DFT results

DFT-r2SCAN run on CaCu3Ge4O12 (Im-3) finished: linear pressure coefficient of E_g = 6.1 meV/GPa, theoretical volume deformation potential of the band gap a_V = -1.43 eV, theoretical a_V (lowest direct gap) = -2.64 eV, fractional change in magnetic moment per fractional change in volume = 0.03, bulk modulus = 235 GPa
DFT-r2SCAN run on Ba2CaCu2ZnO6 (P4/mmm) finished: linear pressure coefficient of E_g = 3.2 meV/GPa, theoretical volume deformation potential of the band gap a_V = -0.27 eV, theoretical a_V (lowest direct gap) = -1.59 eV, fractional change in magnetic moment per fractional change in volume = 0.17, bulk modulus = 85.0 GPa
r2SCAN+rVV10 run on Ba1 Hf1 S2 Se1 (P4/mmm) finished: linear pressure coefficient of E_g = -20.8 meV/GPa, theoretical volume deformation potential of the band gap a_V = 1.63 eV, theoretical a_V (lowest direct gap) = 2.68 eV, bulk modulus = 78.4 GPa
DFT-r2SCAN run on Ba4 Nb2 O9 (P-3m1) finished: linear pressure coefficient of E_g = 21.7 meV/GPa, theoretical volume deformation potential of the band gap a_V = -1.82 eV, theoretical a_V (lowest direct gap) = -0.54 eV, bulk modulus = 84.1 GPa
r2SCAN+rVV10 run on Ag2 Ba2 Ca1 S4 (C2/m) finished: linear pressure coefficient of E_g = 14.4 meV/GPa, theoretical volume deformation potential of the band gap a_V = -0.81 eV, theoretical a_V (lowest direct gap) = -0.81 eV, bulk modulus = 56.7 GPa
r2SCAN+rVV10 run on K1 S4 Sn1 (P21/c) finished: linear pressure coefficient of E_g = -16.8 meV/GPa, theoretical volume deformation potential of the band gap a_V = 0.36 eV, theoretical a_V (lowest direct gap) = 0.11 eV, bulk modulus = 21.2 GPa
r2SCAN+rVV10 run on C12H4N2S2 (P-1) finished: linear pressure coefficient of E_g = -202 meV/GPa, theoretical volume deformation potential of the band gap a_V = 2.46 eV, theoretical a_V (lowest direct gap) = 2.50 eV, bulk modulus = 12.2 GPa
r2SCAN+rVV10 run on Br6 Pb1 Rb4 (R-3c) finished: linear pressure coefficient of E_g = -66.9 meV/GPa, theoretical volume deformation potential of the band gap a_V = 1.03 eV, theoretical a_V (lowest direct gap) = 0.68 eV, bulk modulus = 15.4 GPa